Calculated properties

When Ba$_2$Ca$_2$Au$_4$As$_3$P in No. 8 (pressurized to 1 GPa) is calculated with DFT-HSE06, the cell volume per atom is 24.0 Å^3/atom.
We ran HSE12s on MoCu$_2$Ni intermetallic in No. 123 (keeping the MoRu$_2$Ni lattice) and found that its density of states within about 0.2 eV of the Fermi energy is 0.185 states/eV per atom, its DOS spin polarization near E$_F$ is -83.31 % and its largest local magnetic moment (spin contribution) is 2.100 μB.
When ZrTi$_3$Te$_8$ (zirconium titanium telluride) in No. 166 (-1.5% axial strain in the [1-100] direction) is calculated with r²SCAN+D3(BJ), the density of states within about 0.4 eV of the Fermi energy is 0.390 states/eV per atom, the E$_{strain}$ is 1.130 meV per atom and the axial stress under uniaxial loading (tensile positive) is -0.933 GPa.
We ran DFT-PBEsol on SrPtO$_3$ (strontium platinum oxide) in No. 63 and found that its electron band mass is 1.22 m_0.